DFT results

bare Cu(100), reaction MoCl5 → MoCl4* + Cl*, 1.01 nm² cell, gas at 10 Pa by transition-state theory on optB88-vdW//r2SCAN+rVV10 (remark: r2SCAN+rVV10 missed its lab check on sticking probabilities; the product can fall back, so it assumes a further step that takes 1 s; the saddle may be that of another motion) -> common logarithm of the net per-site reaction rate in s⁻¹ at 150 °C, competition from other reactions ignored 3.1, common logarithm of the net per-site reaction rate in s⁻¹ at 250 °C, competition from other reactions ignored 2.6, common logarithm of the net per-site reaction rate in s⁻¹ at 350 °C, competition from other reactions ignored 2.3, common logarithm of the net per-site reaction rate in s⁻¹ at 450 °C, competition from other reactions ignored 2.0
OH-terminated disordered RuO2 layer on Ru(0001) at 3.8 OH/nm², modelling native ruthenium oxide, reaction O-H* + Hf(NMe2)4 → O-Hf(NMe2)3* + HNMe2 (Hf(NMe2)4 = tetrakis(dimethylamido)hafnium) at a full inhibitor layer of acetylacetone (enol) (bound by Hacac + OH* → C5H7O2* + H2O; 2.5 per nm²), 10 Pa gas pressure, 1.57 nm² cell by transition-state theory on rev-vdW-DF2//r2SCAN+rVV10 (remark: not checked against measurements; an upper limit; assumes that the by-product leaves freely; its electronic state is in doubt; one patch of a glass that a learned potential made; the final products' energy is unknown; with estimated vibrations) -> common logarithm of the net per-site reaction rate in s⁻¹ at 150 °C, competition from other reactions ignored 1.6, common logarithm of the net per-site reaction rate in s⁻¹ at 250 °C, competition from other reactions ignored 0.5, common logarithm of the net per-site reaction rate in s⁻¹ at 350 °C, competition from other reactions ignored -0.3
amorphous HfO2 with 6.7 OH per nm², reaction C6H4N3* + H* → benzotriazole at a full inhibitor layer of benzotriazole (bound by benzotriazole + OH* → C6H4N3* + H2O; 4.2 per nm²), 1.19 nm² cell by transition-state theory on HSE06-D3(BJ)//r2SCAN+rVV10 (remark: r2SCAN+rVV10 missed its lab check on layers' densities and losses; one patch of a glass that a learned potential made; the loss may only thin the layer) -> common logarithm of the net per-site reaction rate in s⁻¹ at 150 °C, competition from other reactions ignored 3.2, common logarithm of the net per-site reaction rate in s⁻¹ at 250 °C, competition from other reactions ignored 5.9, common logarithm of the net per-site reaction rate in s⁻¹ at 350 °C, competition from other reactions ignored 7.6, common logarithm of the net per-site reaction rate in s⁻¹ at 450 °C, competition from other reactions ignored 8.8
methylated amorphous SiO2 (a model of SiOCH), with 2.8 Si-CH3 and 1.4 OH per nm², reaction O-H* + CCTBA → O-Co2(CO)6(C6H10·H)* (CCTBA = dicobalt hexacarbonyl tert-butylacetylene), 1.45 nm² cell, gas at 10 Pa by transition-state theory on r2SCAN+rVV10 (remark: this method missed its lab check on sticking probabilities; a lower path may exist; one patch of a glass that a learned potential made; the product can fall back, so it assumes a further step that takes 1 s; the slab may have a lower form; with estimated vibrations) -> common logarithm of the net per-site reaction rate in s⁻¹ at 150 °C, competition from other reactions ignored -20.1, common logarithm of the net per-site reaction rate in s⁻¹ at 250 °C, competition from other reactions ignored -19.2, common logarithm of the net per-site reaction rate in s⁻¹ at 350 °C, competition from other reactions ignored -18.7, common logarithm of the net per-site reaction rate in s⁻¹ at 450 °C, competition from other reactions ignored -18.4
O-precovered W(110) (θ = 0.5 ML, threefold hollows, 2×1 structure), reaction C4H9S* → C4H8 + S* + H* at a full inhibitor layer of butanethiol (bound by BuSH → C4H9S* + ½ H2; 5.3 per nm²), surface cell area 1.70 nm² by transition-state theory on rev-vdW-DF2//r2SCAN+rVV10 (remark: r2SCAN+rVV10 missed its lab check on layers' densities and losses; a higher saddle may lie on the way; the loss may only thin the layer; with estimated vibrations) -> common logarithm of the net per-site reaction rate in s⁻¹ at 150 °C, competition from other reactions ignored -5.9, common logarithm of the net per-site reaction rate in s⁻¹ at 250 °C, competition from other reactions ignored -2.1, common logarithm of the net per-site reaction rate in s⁻¹ at 350 °C, competition from other reactions ignored 0.4, common logarithm of the net per-site reaction rate in s⁻¹ at 450 °C, competition from other reactions ignored 2.2
Ru (0001), bare, reaction [CH2O3S]H* + RuO4 → [CH2O3S]ORuO2(OH)* at a full inhibitor layer of methanesulfonic acid (bound by MeSO3H → CH3SO3* + ½ H2; 5.7 per nm²), 10 Pa gas pressure, 1.57 nm² cell by transition-state theory on r2SCAN+rVV10 (remark: not checked against measurements; each molecule is taken to wait as the bound ion; the adsorbed precursor is ionized, so this holds only at about one per cell; with estimated vibrations) -> common logarithm of the net per-site reaction rate in s⁻¹ at 250 °C, competition from other reactions ignored -1.3, common logarithm of the net per-site reaction rate in s⁻¹ at 350 °C, competition from other reactions ignored 0.6
TiN (100), bare, reaction MoCl5 → MoCl4* + Cl* at a full inhibitor layer of 2,2,6,6-tetramethyl-3,5-heptanedione (enol) (bound by Hthd → C11H19O2* + ½ H2; 1.7 per nm²), less one molecule per cell,, 10 Pa gas pressure, 1.78 nm² cell by transition-state theory on optB88-vdW//r2SCAN+rVV10 (remark: not checked against measurements; its electronic state is in doubt; the product can fall back, so it assumes a further step that takes 1 s; with estimated vibrations) -> common logarithm of the net per-site reaction rate in s⁻¹ at 250 °C, competition from other reactions ignored -0.3, common logarithm of the net per-site reaction rate in s⁻¹ at 400 °C, competition from other reactions ignored -0.1, common logarithm of the net per-site reaction rate in s⁻¹ at 550 °C, competition from other reactions ignored 0.0
amorphous MoO3 with 4.1 OH per nm² (a model of molybdenum's native oxide), carrying the product of Ru(PhEt)(Et-chd) → Ru(PhEt)* + Et-chd, reaction Ru(PhEt)* + H2 → RuH(PhEt)* + H* (with that H on an atom that held the fragment), 10 Pa gas pressure, 1.46 nm² cell by transition-state theory on rev-vdW-DF2//r2SCAN+rVV10 (remark: not checked against measurements; a lower path may exist; a structure isn't fully relaxed; from a constrained structure, not a true saddle; includes a rearrangement of the surface; its electronic state is in doubt; one patch of a glass that a learned potential made; the precursor's own reaction is doubtful; the product can fall back, so it assumes a further step that takes 1 s; with estimated vibrations) -> common logarithm of the net per-site reaction rate in s⁻¹ at 150 °C, competition from other reactions ignored -12.0, common logarithm of the net per-site reaction rate in s⁻¹ at 250 °C, competition from other reactions ignored -11.7, common logarithm of the net per-site reaction rate in s⁻¹ at 350 °C, competition from other reactions ignored -11.4, common logarithm of the net per-site reaction rate in s⁻¹ at 450 °C, competition from other reactions ignored -11.3